DFT (r2SCAN) run on Li5NCl2 (R-3m), (11-20) surface, 3.6 Å film finished: ⟨dNN⟩ = 2.048 Å, geometric slab thickness excluding atomic radii = 2.116 Å, shortest interatomic distance = 1.877 Å
DFT (PBE) run on (100)-oriented FePd3 surface (Pmmn, no. 59), 6.7 Å slab finished: ⟨dNN⟩ = 2.677 Å, geometric slab thickness excluding atomic radii = 4.527 Å, shortest interatomic distance = 2.604 Å
DFT (PBEsol) run on LaAlGe, (110) film, about 8 Å thick, with Sn for the outermost Al finished: ⟨dNN⟩ = 2.696 Å, thickness t measured between outermost atomic centres = 6.426 Å, distance from a substituted site to the nearest host atom in the film = 2.644 Å
DFT (PBEsol) run on TaN (P63/mmc), (10-10) surface, 7.5 Å film finished: ⟨dNN⟩ = 2.158 Å, geometric slab thickness excluding atomic radii = 6.249 Å, shortest interatomic distance = 2.107 Å
DFT (PBE) run on (10-10)-oriented AuPt surface (R-3m, no. 166), 4.9 Å slab finished: ⟨dNN⟩ = 2.692 Å, geometric slab thickness excluding atomic radii = 3.249 Å, shortest interatomic distance = 2.659 Å
DFT (PBE) run on chalcopyrite CuGaS2 (I-42d), (110) surface, 3.8 Å film finished: ⟨dNN⟩ = 2.247 Å, geometric slab thickness excluding atomic radii = 2.660 Å, shortest interatomic distance = 2.229 Å
DFT (PBE) run on ClK, (110) thin film, approx. thickness 8 Å, Na instead of the outermost K finished: ⟨dNN⟩ = 3.091 Å, thickness t measured between outermost atomic centres = 5.101 Å, distance from a substituted site to the nearest host atom in the film = 2.996 Å
rev-vdW-DF2 run on Cl6CrTi (R3, no. 146), two-dimensional (2D) nanosheet, layer count 1 finished: ⟨dNN⟩ = 2.369 Å, thickness t measured between outermost atomic centres = 2.721 Å, a = 6.098 Å